Simulation summary

HISS gives the (110) surface of AlIr₂Mo [No. 123] (8.0 Å film) (remark: doubtful: it includes the strain energy of another functional's geometry) a surface energy of 3.3 J/m2.

PBEsol predicts that the (110) surface of MoNbGe₄ [No. 12] (9.3 Å film) has a surface energy of 1.9 J/m2.